## the gas-phase reaction As(vinyl)3 → As(vinyl)2 + vinyl
r2SCAN-D4//PBE0-D3(BJ) results
remark: not checked against measurements
bond dissociation enthalpy at 298 K: 247.5 kJ mol⁻¹

## gas-phase reaction BH3(OH2) → BH3 + H2O
ωB97M(2)//PBE0-D3(BJ) results
remark: this method missed its lab check
bond dissociation enthalpy at 298 K: 50.3 kJ mol⁻¹

## gas-phase reaction ReCp(CO)2(PMe3) → ReCp(CO)(PMe3) + CO
r2SCAN-D4//PBE0-D3(BJ) results
remark: not checked against measurements; a ground state's spin is unsure
bond dissociation enthalpy at 298 K: 336.4 kJ mol⁻¹

## gas-phase reaction Ag(hfac)(NCMe) → Ag(hfac) + MeCN, NCMe: acetonitrile, hfac: hexafluoroacetylacetonato
CCSD(T)//PBE0-D3(BJ) results
remark: not checked against measurements
bond dissociation enthalpy at 298 K: 98.1 kJ mol⁻¹

## gas-phase reaction GaHI2 → GaI2 + H
PBE0-D3(BJ) results
remark: not checked against measurements
bond dissociation enthalpy at 298 K: 285.6 kJ mol⁻¹
ΔS of reaction at T = 298 K and p = 1 bar: 117 J/(mol K)

## gas-phase reaction Bi(vinyl)3 → Bi(vinyl)2 + vinyl
CCSD(T)//PBE0-D3(BJ) results
remark: not checked against measurements
bond dissociation enthalpy at 298 K: 238.0 kJ mol⁻¹

## gas-phase reaction Cu(dmamp)2 → Cu(dmamp) + dmamp, dmamp: 1-dimethylamino-2-methyl-2-propoxo
ωB97M-V//PBE0-D3(BJ) results
remark: not checked against measurements
bond dissociation enthalpy at 298 K: 360.3 kJ mol⁻¹
ΔG (298 K, 1 bar): 292 kJ mol⁻¹
ΔG (500 K, 1 bar): 244 kJ mol⁻¹
ΔG (700 K, 1 bar): 196 kJ mol⁻¹

## gas-phase reaction SbH2(iBu) → SbH2 + iBu
ωB97M(2)//PBE0-D3(BJ) results
bond dissociation enthalpy at 298 K: 235.1 kJ mol⁻¹